Calculated properties

| crystal | case | functional | remark | k_B T² d ln k_des/dT for the gaseous product at 250 °C [eV] | common logarithm of k_des in s⁻¹ for the volatile product at 250 °C |
|---|---|---|---|---|---|
| amorphous SiO2 with 4.1 OH/nm² | reaction O-H* + Hf(MeCp)2Me2 → O-Hf(MeCp)2Me* + CH4 (Hf(MeCp)2Me2 = dimethylbis(methylcyclopentadienyl)hafnium), 1.45 nm² cell, gas at 10 Pa | transition-state theory on ωB97M-V//r2SCAN+rVV10 | not checked against measurements; one patch of a glass that a learned potential made; the slab has a lower form | 0.08 | 12.2 |